{"formula": "Nd3MnGaS7", "sg": "No. 173", "xc": "r²SCAN", "u_rms,∥c(Nd, 298 K) [Å]": 0.097, "rms displacement of Nd perpendicular to c at 298 K [Å]": 0.089, "u_rms,∥c(Mn, 298 K) [Å]": 0.098, "rms displacement of Mn perpendicular to c at 298 K [Å]": 0.103, "u_rms,∥c(Ga, 298 K) [Å]": 0.080, "rms displacement of Ga perpendicular to c at 298 K [Å]": 0.096}
{"formula": "ZnCoON", "sg": "No. 129", "xc": "r²SCAN", "u_rms,∥c(N, 298 K) [Å]": 0.082, "rms displacement of N perpendicular to c at 298 K [Å]": 0.087}